First-principles data

[r²SCAN] orthorhombic Ca2RhIrGe2 (Ibam, #72): density of states at the Fermi level = 0.47 per eV per atom
[r²SCAN] Y3Rh2Si2 (Pbcm): density of states at the Fermi level = 0.49 per eV per atom